Computed values

Task: estimate the transition-state theory on PBEsol result for an isolated Cu adatom on Ru(0001) with 25% Cr in the top layer (remark: not checked against measurements; the added element's arrangement is assumed).
Answer: Γ_hop per path in the easiest direction at 25 °C 5.5e+09 s⁻¹, Γ_hop per path in the easiest direction at 100 °C 1.8e+10 s⁻¹ and Γ_hop per path in the easiest direction at 250 °C 6.9e+10 s⁻¹